Computed values

orthorhombic VWB4 (space group Pmmm) ([100] axis strained uniaxially by -1%) was studied in PBEsol, where its DOS within ~0.2 eV of E_F equals 0.447 states/eV per atom, its E_strained − E_unstrained equals 1.478 meV atom⁻¹ and its longitudinal stress in uniaxial tension (+) or compression (−) equals -5.723 GPa.
Within PBEsol, triclinic PdInF6 (space group P-1) ([100] axis strained uniaxially by -1.2%) (remark: doubtful: the average over energy may be far from the value at the Fermi level itself, and can even change the other way) is found to have a DOS within ~0.2 eV of E_F of 0.590 states/eV per atom.
orthorhombic Hf2Co4MgZn (space group Amm2) was studied in HISS, where its DOS within ~0.2 eV of E_F equals 0.046 states/eV per atom.
rhombohedral BaCu4P2 (space group R-3m) (-1% biaxial strain parallel to (0001)) was studied in PBEsol, where its DOS within ~0.2 eV of E_F equals 0.293 states/eV per atom, its E_strained − E_unstrained equals 2.418 meV atom⁻¹ and its average in-plane normal stress (+ tensile, − compressive) equals -2.287 GPa.
monoclinic Cr3Fe2Co2 (space group Cm) was studied in PBEsol, where its DOS within ~0.2 eV of E_F equals 1.191 states/eV per atom, its degree of spin polarisation around E_F equals -11.69 % and its highest spin moment of any atom equals 2.144 Bohr magnetons.
tetragonal Rh8Co (space group I4/mmm) (8 GPa) was studied in TM, where its DOS within ~0.2 eV of E_F equals 1.348 states/eV per atom, its degree of spin polarisation around E_F equals 11.16 % and its highest spin moment of any atom equals 1.383 Bohr magnetons.
Within WC, monoclinic CoCuInSb (space group P2/m) ([010] axis strained uniaxially by -0.8%) is found to have a DOS within ~0.2 eV of E_F of 0.557 states/eV per atom.
tetragonal IrRu8 (space group I4/mmm) was studied in LDA, where its DOS within ~0.2 eV of E_F equals 1.053 states/eV per atom.
Within PBEsol+SOC, Ru2Pd3Pt3 (space group C222) is found to have a DOS within ~0.2 eV of E_F of 1.322 states/eV per atom.
Within LDA, ScNiBi2 (space group P4/nmm) is found to have a DOS within ~0.2 eV of E_F of 0.639 states/eV per atom.
orthorhombic Ti6CrSb2 (space group Amm2) ([001] axis strained uniaxially by -1%) was studied in WC, where its DOS within ~0.2 eV of E_F equals 1.055 states/eV per atom.
trigonal RaHg2P2 (space group P-3m1) was studied in HSE06, where its DOS within ~0.2 eV of E_F equals 0.040 states/eV per atom.
tetragonal Pd5Ag2Te (space group I4mm) (uniaxial strain ∥ [001]: +2.4%, transverse dimensions constant) was studied in r²SCAN, where its DOS within ~0.2 eV of E_F equals 0.413 states/eV per atom, its E_strained − E_unstrained equals 5.182 meV atom⁻¹ and its longitudinal stress in uniaxial tension (+) or compression (−) equals 3.937 GPa.
PtMn8 (space group I4/mmm) was studied in HSE06, where its DOS within ~0.2 eV of E_F equals 0.778 states/eV per atom.
Rb2TiCl5 (space group P4/mmm) was studied in r²SCAN, where its DOS within ~0.2 eV of E_F equals 0.303 states/eV per atom, its degree of spin polarisation around E_F equals 100 % and its highest spin moment of any atom equals 0.875 Bohr magnetons.
monoclinic InGeP (space group Cm) was studied in optB86b-vdW, where its DOS within ~0.2 eV of E_F equals 0.377 states/eV per atom.
Within AM05, cubic Ca6Al2O (space group Fm-3m) is found to have a DOS within ~0.2 eV of E_F of 1.073 states/eV per atom.
Within PBEsol, Mo5Ga2C3 (space group R-3m) is found to have a DOS within ~0.2 eV of E_F of 0.625 states/eV per atom.
rhombohedral CuMoF6 (space group R-3) was studied in LDA, where its DOS within ~0.2 eV of E_F equals 0.773 states/eV per atom, its degree of spin polarisation around E_F equals 99.92 % and its highest spin moment of any atom equals 0.918 Bohr magnetons.
Within LDA, monoclinic KRuO3 (space group P2_1/m) is found to have a DOS within ~0.2 eV of E_F of 0.616 states/eV per atom, a degree of spin polarisation around E_F of -2.03 % and a highest spin moment of any atom of 0.072 Bohr magnetons.
orthorhombic CuSbS (space group Pmn2_1) (constrained to the CuSbSe lattice) was studied in PBEsol, where its DOS within ~0.2 eV of E_F equals 0.338 states/eV per atom.
hexagonal Dy3Li3Si2Ge (space group P-62m) was studied in HSE06, where its DOS within ~0.2 eV of E_F equals 0.061 states/eV per atom, its degree of spin polarisation around E_F equals 22.18 % and its highest spin moment of any atom equals 5.043 Bohr magnetons.
monoclinic Zr4PSe5 (space group C2/m) (+0.8% biaxial strain parallel to (001)) was studied in LDA, where its DOS within ~0.2 eV of E_F equals 0.357 states/eV per atom.
Within PBEsol, IrRu5 (space group Cmmm) (at 3 GPa) is found to have a DOS within ~0.2 eV of E_F of 0.960 states/eV per atom.